Computed values

Formula; Space group; System; Theory; Remark; Result
BiSAt; P21/m; -; r²SCAN+D3(BJ); -; hole mass (harmonic mean over directions) 0.837 m_e
K4CdAs2; R-3m; at 2 GPa; optB88-vdW; -; hole mass (harmonic mean over directions) 1.974 m_e
rhombohedral Ge2NiPtTi2; R3m; -; PBEsol; -; "hole mass (harmonic mean over directions) 1.028 m_e; shear modulus (Hill average) 73.43 GPa; Young's modulus (Hill average) 191.4 GPa; elastic constant C11 263.3 GPa; elastic constant C12 115.0 GPa"
Cd2Si2AsN3; C2; -; r2SCAN; doubtful: it relaxed to a cell whose proportions differ from the given one's by over 8%; "hole mass (harmonic mean over directions) 0.611 m_e; energy of mixing from CdSiAs2 and CdSiN2 in the I-42d structure 125.5 meV/atom"